First-principles data

We ran HSE06 on a neutral missing Sb atom (VSb) in CsLi2Sb [Pmmn] (32 atoms per supercell) and found that its calculated largest eigenvalue gap in the neighborhood of the Fermi level is 0.642 eV, its calculated energy gap between occupied and unoccupied states is 0.000 eV, its net spin magnetisation per cell is 1 μB and its maximum spin magnetic moment on a single atom is 0.033 μB.
When a nanosheet of TaSn2S6 [C2/m] (1-layer) is calculated with r²SCAN+D3(BJ), the WF is 5.54 eV.
We ran rev-vdW-DF2 on a (110) slab of Zr2AsN [P4/mmm] (film thickness 10.1 Å) (remark: doubtful: it includes the strain energy of another functional's geometry) and found that its surface formation energy is 0.01 J m⁻².
When P incorporated on the S sublattice (PS) (site 6 of 10) in ZrTi2Sn2S10 [P3m1] (substituted fraction x = 1/30) is calculated with r²SCAN+D3(BJ), the length of lattice vector a is 3.568 Å, the c lattice constant is 29.10 Å, the average distance from the impurity site to the 3 nearest atoms is 2.589 Å and the volumetric strain based on volume per atom is -0.268 %.